## CuInSeS (space group P1, #1), P1-ordered, unlike-pair fraction 58%
r²SCAN+SOC results
remark: doubtful: it includes the strain energy of another functional's geometry
E_form: -0.57 eV/atom

## B₂Al₅As₄Sb₃ (space group R3m, #160)
PET-OMat-S (machine-learned potential) results
E_form: -0.01 eV/atom